DFT results

Pt4Pd6LiCu (I4/mmm) by r2SCAN => V/N 14.4 A^3/atom
KAgMgSeS (P-1) by PET-MAD-S 1.6 (machine-learned potential) => B_0 18 GPa
NaPbSb (P4/nmm) by PET-OMat-S (machine-learned potential) (remark: without LO-TO splitting) => highest-frequency Γ mode without LO–TO splitting 142 1/cm
Ta3In (P4/mmm), ε_biax = +2.4% in the (100) plane by rev-vdW-DF2 (remark: without LO-TO splitting) => highest-frequency Γ mode without LO–TO splitting 173 1/cm
SrLuAgSe3 (Cmcm), on the lattice of SrLaAgSe3 by r2SCAN => computed E_g (direct) 2.112 eV
Ba4AsBiO (I4mm) by TASK => computed E_g (direct) 1.748 eV
YNbO4 (F-43m) by PBEsol+D3(BJ)-ATM => ΔH_f -2.85 eV per atom
ZrAuAl2 (P4/mmm) by r2SCAN (remark: without LO-TO splitting) => highest-frequency Γ mode without LO–TO splitting 326 1/cm
MgLuCu2 (Fm-3m) by LDA => ΔH_f -0.19 eV per atom
Sr3Ca3CoCu2Al3 (Cm), external pressure of 2 GPa by PET-OMat-S (machine-learned potential) => lowest ω_opt(Γ) (< 0 if imaginary) 70.16 1/cm
Pd2Si3 (P6_3/mmc) by rMS-RPBEl => V/N 15.7 A^3/atom
Sc2CF2 (P-3m1) by PET-MAD-S 1.6 (machine-learned potential) => lowest ω_opt(Γ) (< 0 if imaginary) 180.4 1/cm, directionally averaged lattice thermal conductivity κ_L at 300 K 17.40 W/m-K, lattice contribution to the thermal conductivity normal to the c axis at 300 K 24.52 W/m-K, lattice thermal conductivity in the c direction at 300 K 3.148 W/m-K, Tr(κ_L)/3 at 300 K with zero isotopic mass variance 17.40 W/m-K